{"compound": "H-terminated 4H-SiC(0001) (one H per top Si) with 6.1 H per nm² replaced by I", "system": "removal of one surface atom as CI4(g), 0.98 nm² surface cell", "method": "HSE06//r2SCAN+rVV10", "remark": "not checked against measurements; an upper bound; on the hexagonally stacked one of this polytype's two terraces", "removal energy (at the easiest site found, with any ligands taken from the surface) [eV]": 11.49}
{"compound": "amorphous InGaZnO_x (In/Ga/Zn molar ratio 1/2/1)", "system": "Ga atom (bonded to 5 O at 1.86 to 1.96 Å), pristine, quenched model 5", "method": "r2SCAN meta-GGA", "remark": "such values missed their lab check; a learned potential made the glass", "quadrupole coupling C_Q of ⁷¹Ga [MHz]": 8.0, "field-gradient asymmetry η": 0.65}